trigonal Y2Ge2O5 (P-3m1) was studied in rev-vdW-DF2, where its hole effective mass (harmonic mean over directions) equals 1.621 mₑ.
Within PBEsol, monoclinic AlLuLa2O6 (C2/m) (ε_[010] = -3.6%, uniaxial) (remark: doubtful) is found to have a hole effective mass (harmonic mean over directions) of 1.234 mₑ.
Within PBEsol, cassiterite (SnO2) (+0.5% biaxial strain parallel to (001)) is found to have a hole effective mass (harmonic mean over directions) of 1.439 mₑ.
cubic K3TeF (Pm-3m) (+2.4% biaxial strain parallel to (001), zero out-of-plane strain) was studied in PBE+D3(BJ), where its hole effective mass (harmonic mean over directions) equals 0.688 mₑ, its total energy per atom referenced to zero strain equals 5.647 meV per atom and its average in-plane stress (σ_xx + σ_yy)/2 (tensile > 0) equals 1.217 GPa.
scheelite WSrO4 (I41/a) was studied in WC, where its hole effective mass (harmonic mean over directions) equals 2.458 mₑ.
Within PBEsol, MgCdZnSe3 (P3m1) is found to have a hole effective mass (harmonic mean over directions) of 0.276 mₑ, a G_VRH of 17.66 GPa, an aggregate Young's modulus Y (VRH) of 47.72 GPa, a second-order elastic constant C11 of 80.58 GPa and a second-order elastic constant C12 of 39.59 GPa.
Within PBE, rhombohedral ZnSn3SeTe3 (R3m) is found to have a hole effective mass (harmonic mean over directions) of 0.311 mₑ.
Within r²SCAN, rhombohedral InGaO3 (R32) (ε_[0001] = -0.75%, uniaxial) (remark: doubtful) is found to have a hole effective mass (harmonic mean over directions) of 2.591 mₑ.
Within PBEsol, In2Ga2Al3P7 (I-4m2) is found to have a hole effective mass (harmonic mean over directions) of 0.255 mₑ.
tetragonal Cu4PbBaO4 (I-4m2) was studied in revPBE (remark: doubtful), where its hole effective mass (harmonic mean over directions) equals 2.210 mₑ.
Within PBE, orthorhombic Sn3SiO8 (Cmmm) (+2% biaxial strain parallel to (100)) is found to have a hole effective mass (harmonic mean over directions) of 1.642 mₑ and an average in-plane stress (σ_xx + σ_yy)/2 (tensile > 0) of 8.871 GPa.
tetragonal Cd5Se4Te (I-4m2) was studied in r²SCAN, where its hole effective mass (harmonic mean over directions) equals 0.240 mₑ.
orthorhombic HfCaO3 (Pnma) (+1.5% biaxial strain parallel to (100)) was studied in PBE, where its hole effective mass (harmonic mean over directions) equals 0.881 mₑ.
Within r²SCAN, AlSb (+3% biaxial strain parallel to (001), zero out-of-plane strain) is found to have a hole effective mass (harmonic mean over directions) of 0.171 mₑ, a total energy per atom referenced to zero strain of 19.53 meV per atom and an average in-plane stress (σ_xx + σ_yy)/2 (tensile > 0) of 3.342 GPa. In experiments on unstrained AlSb (F-43m), the hole mass is 0.4 m_e (mean value).
trigonal AlInN2 (P3m1) (constrained to the ScAlN2 lattice) was studied in PBEsol, where its hole effective mass (harmonic mean over directions) equals 0.627 mₑ.
Al3Nb3N8 (P-6) was studied in PBEsol, where its hole effective mass (harmonic mean over directions) equals 1.309 mₑ.
monoclinic Ge4SSe7 (C2) (+1.5% biaxial strain parallel to (010), zero out-of-plane strain) was studied in PBE+D3(BJ) (remark: doubtful), where its hole effective mass (harmonic mean over directions) equals 0.522 mₑ.
hexagonal MoWSe4 (P-6m2) (+0.8% biaxial strain parallel to (0001)) was studied in TASK, where its hole effective mass (harmonic mean over directions) equals 0.745 mₑ.
HfZrTiS6 (P3m1) was studied in PBE+D3(BJ) (remark: doubtful: the gap is so narrow that the bands may be inverted), where its hole effective mass (harmonic mean over directions) equals 0.554 mₑ.
Within PBE, orthorhombic Ti2HfBa3O9 (Amm2) (ε_[001] = -1%, uniaxial) (remark: doubtful) is found to have a hole effective mass (harmonic mean over directions) of 1.345 mₑ.
Ruddlesden-Popper Sr2SnO4 (I4/mmm) (+2% biaxial strain in the (001) plane) was studied in PBEsol, where its hole effective mass (harmonic mean over directions) equals 1.333 mₑ, its total energy per atom referenced to zero strain equals 7.246 meV per atom and its average in-plane stress (σ_xx + σ_yy)/2 (tensile > 0) equals 3.974 GPa.
ZnSc2SiO6 (I4/m) (at 8 GPa) was studied in GLLB-SC (remark: doubtful), where its hole effective mass (harmonic mean over directions) equals 1.470 mₑ.
cubic CdRbBr3 (Pm-3m) was studied in PBEsol (remark: doubtful), where its hole effective mass (harmonic mean over directions) equals 0.464 mₑ.
Within GLLB-SC, MgCd2ZnTe4 (I-4) is found to have a hole effective mass (harmonic mean over directions) of 0.278 mₑ.